DFT results

When the reaction IrO(MeCp)* → IrO* + (MeCp)* on Ir(100) is calculated with rev-vdW-DF2, the stretched Ir-C bond length in the TS geometry (bond breaking) is 2.28 Å, the magnitude of the imaginary frequency at the transition state in the rigid-slab approximation is 112 cm⁻¹, the q_ads(TS), net Bader charge is -0.20 e and the zero-point vibrational energy correction to the forward reaction barrier is -0.02 eV.